First-principles data

DFT-PBEsol gives CoGe [Pnma] a density of 8.572 g/cm³, a mean distance to the nearest neighbour of 2.319 Å, a lattice constant a of 5.378 Å, a lattice constant b of 3.134 Å, a lattice constant c of 6.049 Å and a mean distance from the Co site to its 10 nearest neighbours of 2.555 Å. In experiments on CoGe (Ni3Sn4 type, C2/m), the density is 8.24 g/cm³ (pycnometric).